First-principles data

1. Na2AgCuO4 in P-1, O-site N (N_O) (site 2 of 2), 1 in 12: revPBE+D3 calculated largest spacing between adjacent energy levels near the Fermi level 0.424 eV, calculated occupied-unoccupied gap 0.424 eV
2. Al2TaNbO8 in Pnc2, Ta-site Hf (Hf_Ta), 1 in 4: r²SCAN calculated largest spacing between adjacent energy levels near the Fermi level 3.456 eV, calculated occupied-unoccupied gap 0.000 eV